First-principles data

According to r²SCAN+SOC, Co3Mn2V (Cmmm) has a magnetic anisotropy constant of 0.069 MJ/m³, a magnetic anisotropy energy of 0.0051 meV per magnetic atom, a magnetic anisotropy field of 0.11 T, a magnetic hardness parameter of 0.18 and a bound on the energy product of 128 kJ/m³.